We ran SevenNet-l3i5 (machine-learned potential) on a neutral vacancy on the K sublattice in perovskite KMgF3 in #221 (40-atom supercell, elemental reference states) and found that its formation energy is 5.28 eV. We ran PBE on neutral interstitial As in ordered InSb0.75As0.25 in #215 (supercell size: 32 atoms) (remark: doubtful: the moment doesn't fit the electron count, so bands are partly filled on this k-mesh) and found that its net spin moment of the cell is 0.650 μB and its largest spin moment on one atom is 0.097 μB. We ran LDA on the ordered Ta0.5Nb0.5C(11-20) surface in #166 (6.3 Å slab) and found that its surface energy is 3.74 J/m². When Si7C in #215 is calculated with r²SCAN, the density of states within about 0.4 eV of the Fermi level is 0.052 states/eV per atom and the energy of mixing from C and Si in the Fd-3m structure is 170.2 meV/atom. When the LiAsSe2(1 1 0) surface in #12 (5.4 Å slab) is calculated with PET-OMAD-S (machine-learned potential), the surface energy is 0.15 J/m². When the (001) surface of Cr3S4-type FeTi2S4 in C2/m (5.3 Å film) is calculated with PBEsol, the density of states within about 0.2 eV of the Fermi level is 0.918 states/eV per atom, the spin polarisation near the Fermi level is -41.90 % and the largest spin moment on one atom is 2.741 μB. We ran r2SCAN+rVV10 on CaPd2As2 in #139 and found that its density of states within about 0.2 eV of the Fermi level is 0.364 states/eV per atom. We ran r²SCAN on a neutral Al antisite on the In site (site 1 of 3) in In3Al3P2Sb4 in #156 (36-atom supercell, elemental reference states) and found that its formation energy is -0.14 eV. When PbSnSTe in #160 is calculated with PBE (remark: doubtful: the cell is unstable against strain in DFT), the elastic constant C11 is 64.14 GPa, the elastic constant C12 is 29.91 GPa, the elastic constant C13 is 22.31 GPa, the elastic constant C33 is 39.80 GPa and the elastic constant C44 is -5.45 GPa. When C substituting for P in TiAgZn3P4 in P-43m (1 in 16) is calculated with PET-OMat-S (machine-learned potential), the substitution energy is 2.89 eV. When Ni6AlSb in Pmm2 is calculated with PBEsol, the lattice constant a is 4.125 Å, the lattice constant b is 5.162 Å, the lattice constant c is 4.386 Å, the density is 8.905 g/cm³, the mean distance to the nearest neighbour is 2.502 Å and the mean distance from Sb to its 12 nearest neighbours is 2.570 Å. When a neutral P-on-Sb antisite in In3NPSb in P3m1 (24-atom cell) is calculated with WC, the density of states within about 0.4 eV of the Fermi level is 0.188 states/eV per atom. We ran AM05 on a neutral vacancy on the Ag sublattice (site 4 of 4) in Ag6SnSb in #25 (supercell size: 32 atoms) and found that its density of states within about 0.4 eV of the Fermi level is 0.284 states/eV per atom. When the ordered InTe0.5S0.5(1 0 0) surface in #31 (6.3 Å slab) is calculated with SevenNet-0 (machine-learned potential), the surface energy is 0.33 J/m². When the ordered In0.5Ga0.5Te(11-20) surface in #166 (6.3 Å slab) is calculated with r2SCAN+SOC, the density of states within about 0.2 eV of the Fermi level is 0.247 states/eV per atom. We ran PBEsol on the Hf2CoNi3Si4(0 1 0) surface in #8 (7.4 Å slab) (remark: doubtful: the cells may differ in a second way, such as a distortion that only some of them made, so their differences needn't come from the stated change) and found that its work function is 4.58 eV. We ran LDA on a 2D form of ZrSeTe in #164 (N = 3 layers) and found that its work function is 5.17 eV. We ran PBE on a Sn dopant on a Ti site in Hf2TiCN2 in #164 (sublattice concentration 1/4) (remark: doubtful) and found that its substitution energy is 6.08 eV. We ran PBE on a neutral Ta interstitial in Ta2AsP in Imm2 (36-atom cell) and found that its largest shift of a host atom is 0.447 Å. When a 2D form of InTe in #194 (1-layer) is calculated with HSE06, the electron affinity is 3.54 eV. We ran r²SCAN on neutral interstitial Sn in SrSnP in #129 (24-atom supercell, elemental reference states) (remark: doubtful: it includes the strain energy of another functional's geometry) and found that its formation energy is 2.19 eV. We ran r²SCAN on Pb substituting for Al in Al in Fm-3m (3.7% Pb) and found that its density of states within about 0.4 eV of the Fermi level is 0.426 states/eV per atom. We ran HSE06 on a sheet of CrOCl in Pmmn (2 layers) and found that its ionization potential is 7.55 eV. We ran MEAM (force field) on the PtCu2(0 0 1) surface in #139 (4.9 Å slab) and found that its surface energy is 1.18 J/m².